The (110) surface of Ti4Nb3 in I4/mmm (11.5 Å film) was studied in r2SCAN+D3(BJ), where its surface energy equals 2.5 J/m².

A (110) slab of Pt₄PdZn₅ in P4/mmm, #123 (film 4.0 angstroms in thickness) was studied in LDA (remark: doubtful: it includes the strain energy of another functional's geometry), where its surface energy equals 2.1 J/m².

A (100) slab of VRh₂Ga in I4/mmm, #139 (film 3.9 angstroms in thickness) was studied in MACE-MPA-0 (machine-learned potential), where its surface energy equals 1.9 J/m².

Within r2SCAN, a (311) slab of IrSn₂ in Fm-3m, #225 (film 5.7 angstroms in thickness) is found to have a surface energy of 1.2 J/m².

Within PET-OMat-S (machine-learned potential), a (10-10) slab of Nb₂NiAl₃ in P6₃/mmc, #194 (film 8.9 angstroms in thickness) is found to have a surface energy of 1.9 J/m².

Within r2SCAN+SOC, the (10-10) surface of NbMo6 in R-3 (10.2 Å film) (remark: doubtful: it includes the strain energy of another functional's geometry) is found to have a surface energy of 3.1 J/m².

Within HSE06, a (100) slab of Zr₂Sn in P4/nmm, #129 (film 6.1 angstroms in thickness) (remark: doubtful: it includes the strain energy of another functional's geometry) is found to have a surface energy of 1.8 J/m².

Within r2SCAN+rVV10, a (11-20) slab of Ru₄Rh₃Ni in P-6m2, #187 (film 4.0 angstroms in thickness) (remark: doubtful: it includes the strain energy of another functional's geometry) is found to have a surface energy of 3.3 J/m².

A (100) slab of Ir₃Zn in I4/mmm, #139 (film 5.7 angstroms in thickness) was studied in vdW-DF3-opt2 (remark: doubtful: it includes the strain energy of another functional's geometry), where its surface energy equals 2.8 J/m².

A (10-10) slab of Ca₂Pd₆As₃ in P-62m, #189 (film 12.6 angstroms in thickness) was studied in rev-vdW-DF2 (remark: doubtful: it includes the strain energy of another functional's geometry), where its surface energy equals 1.0 J/m².

A (001) slab of Sc₅Bi₄Se in I4/mmm, #139 (film 14.6 angstroms in thickness) was studied in HSE06 (remark: doubtful: it includes the strain energy of another functional's geometry), where its surface energy equals 0.5 J/m².

Within PET-OMAD-S (machine-learned potential), a (11-20) slab of Ba₃SnN in P6₃/mmc, #194 (film 7.6 angstroms in thickness) is found to have a surface energy of 0.3 J/m².

A (100) slab of ordered Cd₀.₆Hg₀.₄S₀.₈Se₀.₂ in I-4m2, #119 (film 4.2 angstroms in thickness) was studied in HSE06, where its surface energy equals 0.2 J/m².

A (110) slab of Nb₂MoNi in P4/mmm, #123 (film 4.5 angstroms in thickness) was studied in r2SCAN+rVV10, where its surface energy equals 2.5 J/m².

A (110) slab of Ag₃Cu in P4/mmm, #123 (film 4.0 angstroms in thickness) was studied in r2SCAN+SOC, where its surface energy equals 1.1 J/m².

Within r2SCAN, a (10-10) slab of YPdZn in P-62m, #189 (film 18.7 angstroms in thickness) is found to have a surface energy of 1.4 J/m².

Within r2SCAN+rVV10, a (100) slab of FeSeO₄ in Pmn2₁, #31 (film 11.9 angstroms in thickness) (remark: not the ground state) is found to have a surface energy of 0.7 J/m².

Within r2SCAN+SOC, a (10-10) slab of ZrRh₃Ge₂ in P6₃/mmc, #194 (film 7.3 angstroms in thickness) (remark: doubtful: it includes the strain energy of another functional's geometry) is found to have a surface energy of 1.9 J/m².

Within r2SCAN, a (100) slab of LaRu₂Si₂N in I4/mmm, #139 (film 8.1 angstroms in thickness) is found to have a surface energy of 2.0 J/m².

A (110) slab of W₂Pt₃Pd in Pmm2, #25 (film 6.8 angstroms in thickness) was studied in vdW-DF2 (remark: doubtful: it includes the strain energy of another functional's geometry), where its surface energy equals 1.4 J/m².

Within optB86b-vdW, a (010) slab of Pu in Fddd, #70 (film 6.9 angstroms in thickness) (remark: doubtful: it includes the strain energy of another functional's geometry) is found to have a surface energy of 2.4 J/m².

A (10-11) slab of VW₈Mo₄ in R-3m, #166 (film 3.8 angstroms in thickness) was studied in r2SCAN, where its surface energy equals 3.6 J/m².

A (010) slab of ordered K₀.₆Na₀.₄I in Immm, #71 (film 6.8 angstroms in thickness) was studied in r2SCAN, where its surface energy equals 0.1 J/m².

Within LDA, a (110) slab of Ti₂FeIn in P4/mmm, #123 (film 6.1 angstroms in thickness) (remark: doubtful: it includes the strain energy of another functional's geometry) is found to have a surface energy of 1.8 J/m².

A (100) slab of Sr₂Ni₃ in Immm, #71 (film 6.3 angstroms in thickness) was studied in PET-OMat-S (machine-learned potential), where its surface energy equals 0.8 J/m².

The (100) surface of BaCoSi2 in Pmmn (9.7 Å film) was studied in rev-vdW-DF2 (remark: doubtful: it includes the strain energy of another functional's geometry), where its surface energy equals 1.2 J/m².

Within MACE-MPA-0 (machine-learned potential), a (110) slab of CsCl-type VTc (film 4.2 angstroms in thickness) is found to have a surface energy of 2.9 J/m².

The (010) surface of Y3Si in Pnma (4.5 Å film) was studied in LDA (remark: doubtful: it includes the strain energy of another functional's geometry), where its surface energy equals 1.4 J/m².

Within PBEsol, a (100) slab of WCo₃ in I4/mmm, #139 (film 3.6 angstroms in thickness) is found to have a surface energy of 3.4 J/m².

Within optB88-vdW, the (110) surface of Co3Pt4Cu in P4/mmm (9.5 Å film) (remark: doubtful: it includes the strain energy of another functional's geometry) is found to have a surface energy of 2.4 J/m².

A (100) slab of Ti₂NbGe₂ in P4/mbm, #127 (film 13.6 angstroms in thickness) was studied in LDA (remark: doubtful: it includes the strain energy of another functional's geometry), where its surface energy equals 2.7 J/m².

A (100) slab of ordered Cs₀.₅Rb₀.₅BrF in I4mm, #107 (film 4.2 angstroms in thickness) was studied in PET-MAD-S 1.6 (machine-learned potential), where its surface energy equals 0.2 J/m².